Computed values

1. Zn(0001) substrate with a pseudomorphic Os coating: rev-vdW-DF2 (remark: the same calculation in r2SCAN+rVV10 missed its lab check on wetting) differential formation energy per atom of monolayer 1, unstrained bulk metal reference (wetting if negative) 1.40 eV, formation energy per atom of monolayer 2 relative to the unstrained bulk metal 0.17 eV, formation energy per atom of monolayer 3 relative to the unstrained bulk metal 0.04 eV, γ(1 ML/substrate) − γ(bare substrate), with μ_metal = E_bulk 3.76 J/m², adsorption energy per atom of the first monolayer, free-atom reference (positive = exothermic) 7.31 eV, subsurface burial energy of the first monolayer, per atom (negative if burial is favored) -0.64 eV
2. W(110) substrate with a pseudomorphic Os coating: RPBE (remark: the same calculation in r2SCAN+rVV10 missed its lab check on wetting) differential formation energy per atom of monolayer 1, unstrained bulk metal reference (wetting if negative) 0.06 eV, formation energy per atom of monolayer 2 relative to the unstrained bulk metal 0.59 eV, formation energy per atom of monolayer 3 relative to the unstrained bulk metal 0.41 eV, γ(1 ML/substrate) − γ(bare substrate), with μ_metal = E_bulk 0.14 J/m², adsorption energy per atom of the first monolayer, free-atom reference (positive = exothermic) 7.53 eV, subsurface burial energy of the first monolayer, per atom (negative if burial is favored) 0.58 eV
3. Pd(111) substrate with a pseudomorphic Ag coating: r²SCAN+rVV10 (remark: this method missed its lab check on wetting; the slab's magnetism may be an artefact) differential formation energy per atom of monolayer 1, unstrained bulk metal reference (wetting if negative) -0.28 eV, γ(1 ML/substrate) − γ(bare substrate), with μ_metal = E_bulk -0.70 J/m², adsorption energy per atom of the first monolayer, free-atom reference (positive = exothermic) 3.46 eV, subsurface burial energy of the first monolayer, per atom (negative if burial is favored) 0.12 eV
4. Rh(110) substrate with a pseudomorphic Ag coating: PBEsol (remark: the same calculation in r2SCAN+rVV10 missed its lab check on wetting) differential formation energy per atom of monolayer 1, unstrained bulk metal reference (wetting if negative) -0.48 eV, formation energy per atom of monolayer 2 relative to the unstrained bulk metal -0.02 eV, formation energy per atom of monolayer 3 relative to the unstrained bulk metal 0.06 eV, γ(1 ML/substrate) − γ(bare substrate), with μ_metal = E_bulk -0.76 J/m², adsorption energy per atom of the first monolayer, free-atom reference (positive = exothermic) 3.57 eV, subsurface burial energy of the first monolayer, per atom (negative if burial is favored) 1.34 eV